| crystal | system | functional | remark | result |
|---|---|---|---|---|
| amorphous InGaZnO4 surface with an OH density of 6.9 nm⁻² | reaction O-Si(OEt)3* + H2O → O-Si(OH)(OEt)2* + EtOH (co-reactant's ligand exchange; following O-H* + Si(OEt)4 → O-Si(OEt)3* + EtOH; the grafted Si is bonded to one O of the surface), in-plane supercell area 1.16 nm² | ωB97M-V//r2SCAN+rVV10 | r2SCAN+rVV10 missed its lab check on barriers; one patch of a glass that a learned potential made; the barrier may be largely the molecule's release from another site | activation energy from the adsorbed state 1.50 eV; TS energy vs. separated reactants 0.57 eV; backward barrier from the adsorbed products 1.07 eV |
| α-cristobalite SiO2(101) with 4.9 single silanols per nm² | etch step (*O)2(*S)SiF + H2O(g) → (*O)(*S)SiF(OH) + *OH (H2O breaking the Si-O back bond; S in place of one of the site's O neighbours), 1.63 nm² cell | ωB97M-V//r2SCAN+rVV10 | r2SCAN+rVV10 missed its lab check on barriers | activation energy from the adsorbed state 1.92 eV; ETS relative to the separated reactants 1.32 eV; activation energy of the reverse reaction 0.96 eV |